[HSE06] LaB3C3 clathrate: calculated band gap = 1.27 eV
[r²SCAN+rVV10] ZrBi2O5 (space group P42/n): net moment = 0.00 μB/atom
[r²SCAN+U] V5Mn3Mg17O25 (space group Cm): volume = 9.7 Å³/atom
[r2SCAN] RuScAg2O5 (space group P-1): density = 5.72 g/cm³, energy above competing phases = 57 meV/atom, cohesive energy = 4.86 eV/atom
[r²SCAN+U] Au2Mn2O5 (space group C2/m): energy of formation = -1.17 eV/atom
[r²SCAN+U] PdCuO2 (space group P2/m): largest atomic moment = 0.62 μB, magnetisation = 0.00 T, lead of parallel spins over the best other order = -15.8 meV per magnetic atom
[r2SCAN] PdNiGe (space group Pnma): density = 9.82 g/cm³, energy above competing phases = 26 meV/atom, cohesive energy = 4.62 eV/atom, states at Fermi level = 0.20 per eV per atom; vs experiment: PdNiGe (PbFCl type, P4/nmm): density 9.74 g/cm³ (X-ray density, X-ray diffraction)
[r²SCAN+rVV10] IrCa3O5 (space group P-1): calculated least direct gap = 0.39 eV
[r²SCAN+rVV10] SnTiY2O6 (space group P21/m): volume = 14.0 Å³/atom
[r2SCAN] silica (space group I4/m): net moment = 0.00 μB/atom
[r²SCAN+DMFT at 600 K with a fixed double counting, paramagnetic] Rh2Co3Fe3 (space group Amm2), double counting: fixed, kelvin: 600: paramagnet's gap by DMFT = 0.0 eV, paramagnet's largest lasting local moment along one axis by DMFT = 2.50 μB, largest instantaneous local moment along one axis by DMFT = 2.73 μB
[r2SCAN] GaMn2TiC2 (space group P63/mmc): shear modulus = 116 GPa, Young's modulus = 282 GPa
[r²SCAN+rVV10] scandium(III) sulfide (space group C2/m): shear modulus = 45 GPa, Young's modulus = 109 GPa
[r2SCAN] BaSnSb2S6 (space group C2/c): calculated least direct gap = 1.63 eV
[r2SCAN] ordered Sn0.5Ge0.5 (space group Pmma): shear modulus = 33 GPa, Young's modulus = 83 GPa
[r2SCAN] TaTi2C (space group P63/mmc): energy of formation = -0.47 eV/atom